compound & symmetry & case & functional & result \\
\hline
C2CrLa & Pnma & - & DFT-r2SCAN & transport spin polarization (negative if minority spins dominate) 0.0 %; ω_p,min over all directions 1.42 eV; ħω_p (largest principal component) 2.05 eV; resistivity–MFP product 52.2 10⁻¹⁶ Ω m²; (ρλ)_min (best transport axis) 37.7 10⁻¹⁶ Ω m²; ρλ along the worst axis 69.9 10⁻¹⁶ Ω m² \\
ordered Rb0.5Na0.5IO3 & P21/c & - & DFT-r2SCAN & calculated energy gap 4.36 eV \\
CaLi & Pm-3m & wavelength: 633, thickness: 10 & DFT-r2SCAN & plasma energy (minimum over polarisation directions) 5.72 eV; first plasmon energy 4.85 eV; spectral width of the transparent region above the lowest plasmon frequency 0.00 eV; width of the hyperbolic energy window 0.00 eV \\
O6Po2Te & P-3m1 & - & DFT-HSE06 & calculated energy gap 2.16 eV \\
antiperovskite Mn3AgN & Pm-3m & - & DFT-r2SCAN & E_f -0.32 eV/atom \\
GdH6IrK & F-43m & - & DFT-r2SCAN & crystallographic density D_x 6.41 g/cm^3; formation energy with respect to competing phases 76 meV/atom; energy of cohesion 3.37 eV/atom; DOS at E_F 0.36 per eV per atom \\
Al2BaI6Te & P1 & - & r²SCAN+rVV10 & V/N 41.8 Å³/atom \\
NbSeCl & P-3m1 & temperature: 300 & Boltzmann equation in r²SCAN+D4 & average κ_L at room temperature (BTE, r2SCAN) 27.40 W m-1 K-1 \\
P7Zr8 & Fm-3m & compare: mixture & RPBE & volume calculated with the RPBE functional 19.69 Å³/atom; E_form (GGA-RPBE) -1.249 eV/atom \\
In2LaPd & Cmcm & - & DFT-PBEsol & ξ_clean 74 nm; electron–phonon coupling constant times mean square phonon energy 84 meV²; relative width of the superconducting gap distribution on the Fermi surface 29 %; London penetration depth λ_L in the clean limit 78 nm; ω_ln 8.6 meV; J_d (clean limit) 22 MA/cm² \\
Mn3CuAu & P4/nmm & - & DFT-r2SCAN & E_f -0.21 eV/atom \\
B19 Mg0.5Cd0.5 & - & - & DFT-r2SCAN & ρ(300 K) 6.4 micro-ohm cm \\